First-principles data

- La2AuZn4Ge3 in P-4m2, #115: r²SCAN calculated fundamental gap including spin–orbit effects 0.00 eV
- Ca3Ag3Sb2As in P-62m, #189: HSE calculated fundamental gap including spin–orbit effects 0.08 eV
- Hf2RhGe2 in P4/mbm, #127: r²SCAN calculated fundamental gap including spin–orbit effects 0.00 eV
- HfTiAl4 in F-43m, #216: r²SCAN calculated fundamental gap including spin–orbit effects 0.00 eV
- CeU3O8 in Cmmm, #65: r²SCAN+U calculated fundamental gap including spin–orbit effects 0.00 eV
- Th2RuBr2 in R-3m, #166: HSE calculated fundamental gap including spin–orbit effects 0.00 eV
- LaCoIrGe2 in I-4m2: r²SCAN calculated fundamental gap including spin–orbit effects 0.00 eV
- RuI2Br in Amm2, #38: r²SCAN+rVV10 calculated fundamental gap including spin–orbit effects 0.00 eV
- GdPt in Pnma, #62: r²SCAN calculated fundamental gap including spin–orbit effects 0.00 eV
- Pt8Cu2Au in C2/m, #12: r²SCAN calculated fundamental gap including spin–orbit effects 0.00 eV
- WRh2Cu in I4/mmm, #139: r²SCAN calculated fundamental gap including spin–orbit effects 0.00 eV
- Ba3BiPd2O9 in C2/c, #15: HSE calculated fundamental gap including spin–orbit effects 0.00 eV
- Au4InBi in Cmcm, #63: HSE calculated fundamental gap including spin–orbit effects 0.00 eV
- LaPdScTe3 in P21/m: HSE calculated fundamental gap including spin–orbit effects 0.00 eV
- Ca3InBi2N in Immm, #71: r²SCAN+rVV10 calculated fundamental gap including spin–orbit effects 0.00 eV
- CuAuZn4 in C2/m: r²SCAN calculated fundamental gap including spin–orbit effects 0.00 eV
- NbRhIrIn in I-4m2, #119: r²SCAN calculated fundamental gap including spin–orbit effects 0.00 eV
- Ca2MnPt3Ge4 in P-4m2, #115: r²SCAN calculated fundamental gap including spin–orbit effects 0.00 eV
- TiV5Ir2 in P-4m2, #115: r²SCAN calculated fundamental gap including spin–orbit effects 0.00 eV
- Hf2NiIr in P21/m: r²SCAN calculated fundamental gap including spin–orbit effects 0.00 eV
- Mg3Rh3Sb in R-3m: HSE calculated fundamental gap including spin–orbit effects 0.00 eV
- K4Pa3SnO12 in Im-3m, #229: r²SCAN calculated fundamental gap including spin–orbit effects 0.00 eV
- SrPd2Bi2 in P2_1/m, #11: HSE calculated fundamental gap including spin–orbit effects 0.00 eV; vs lab value: SrPd2Bi2 (CaBe2Ge2 type, P4/nmm): band gap = 0 eV (a metal, no gap)
- NbTe3 in Cmcm, #63: HSE calculated fundamental gap including spin–orbit effects 0.00 eV